Computed values

[rev-vdW-DF2] one Sc-for-Si substitution 0.5 Å deep in tetragonal MoSi2(112) with Si termination, structural relaxation displaces scandium from the site: height h of Sc above the top atoms of the bare surface = 0.59 angstrom, off-centre displacement of the scandium atom = 1.72 angstrom, Sc–Si nearest-neighbour distance = 2.57 angstrom, Sc–Mo nearest-neighbour distance = 2.90 angstrom, q_Bader(Sc) = 1.32 e, largest host-lattice atomic displacement u_max = 1.17 angstrom